DFT results

We ran r²SCAN+rVV10 on cubic ordered Mg0.25Cd0.75Se [P-43m, cubic] and found that its mean electron mass is 0.14 electron masses.
We ran r²SCAN+rVV10 on Na3DyBi2Se6 [C2/m] and found that its mean electron mass is 0.49 electron masses.